We ran DD-PBE0 on HSE06 geometries on Mo on Si's site in 4H-SiC [P63mc] (4H polytype, charge -1, spin 3/2, on the quasi-cubic site of Si, about Cs symmetry, nucleus: Si with 4 C at 1.85 to 1.91 Å, 3.16 Å from the atom with the most spin, mean of 2 alike) (remark: the isotropic part lacks core polarization) and found that its isotropic ²⁹Si hyperfine parameter A_iso is -15.5 MHz and its A_dip(²⁹Si) (A∥ = A_iso + 2A_dip) is -0.75 MHz.
We ran DD-PBE0 on HSE06 geometries on a W_Ge center in rutile GeO₂ (charge +1, spin 1/2, about D2h symmetry, nucleus: O with 3 Ge at 1.87 to 1.91 Å, 4.42 Å from the atom with the most spin, mean of 8 alike) and found that its ¹⁷O hyperfine coupling (A_xx + A_yy + A_zz)/3 is -0.99 MHz, its anisotropic part b of the ¹⁷O hyperfine interaction (A∥ = a_iso + 2b) is -0.40 MHz, its nuclear quadrupole coupling constant of ¹⁷O is 8.02 MHz and its spin density integrated over the atom's Voronoi cell is 0.002 electrons.
We ran PW6B95-D3(BJ)//ωB97X-D3(BJ) on the gas-phase protolysis Ir(acac)(CO)₂ + CH₃SH → Ir(CH₃S)(CO)₂ + Hacac (Hacac: acetylacetone (enol), acac: acetylacetonate) (remark: the same calculation in ωB97M-V missed its lab check on transition metals' reaction enthalpies) and found that its reaction enthalpy ΔH_r (298 K) is 93.8 kJ mol⁻¹.
When substitutional S at the Co site 1.9 Å below the Co/Si-terminated CoSi₂(110) surface is calculated with rev-vdW-DF2 (remark: this method missed its lab check on pure metals; metastable, as the impurity lies over 1 eV lower away from the site), the formation energy of substitutional S from gaseous H₂S, yielding H₂ gas and ferromagnetic bulk Co is 1.74 eV and the segregation energy relative to the equivalent site 3.8 Å below the surface (negative if this site is favored) is -0.15 eV.